fluorinated (001) surface of monoclinic HfO₂ with a bridging F coverage of 7.6 nm⁻², Cl atom (bonded to Zr; one of 2 alike) of intact adsorbed ZrCl4, at a coverage of 0.95/nm²
functional: r²SCAN+rVV10
remark: one of several forms of this termination; the surface is metastable, as it has a lower form
Cl–Zr bond length: 2.34 Å
vertical position with respect to the top non-H surface atom prior to adsorption: 3.1 Å